DFT results

Formula & Symmetry & Case & Functional & Remark & Result \\
\hline
Os2TaAl & Fm-3m & (221) surface & r2SCAN+rVV10 & - & work function φ 4.67 eV \\
Ni2Pd4AgAu3 & C2/m & - & r2SCAN+rVV10 & the magnetic order is undecided & magnetization M 0.29 Bohr magnetons per atom \\
In14MgO24Tc & P-1, #2 & - & r2SCAN & - & theoretical density 6.82 g/cm^3; formation energy with respect to competing phases 14 meV per atom; atomization energy per atom 4.62 eV per atom \\
AlBe2CuTe4 & I-4, #82 & H_i & the study of a defect (r2SCAN+rVV10, against HSE06's band edges) & - & defect formation enthalpy at mid-gap EF under the growth conditions most favourable to the defect 1.49 eV \\
AuC4SbTa6 & Pmmn, #59 & - & r2SCAN & - & theoretical density 14.66 g/cm^3; atomization energy per atom 7.56 eV per atom; density of states at the Fermi energy 0.155 per eV per atom \\
sphalerite (SZn) & - & H_i & r2SCAN, against HSE06's band edges & - & EC − ED 1.21 eV; trap depth of the deepest defect level, relative to the nearest band edge 1.21 eV; acceptor transition level relative to the valence band maximum 2.16 eV; H⁺ interstitial formation energy at the valence band edge 0.44 eV \\
Sc2HfTiIr4 & Immm & - & r2SCAN & - & formation energy with respect to competing phases 54 meV per atom \\
Al4Cu9Sr & I4/mcm, #140 & - & r2SCAN & - & magnetization M 0.00 Bohr magnetons per atom \\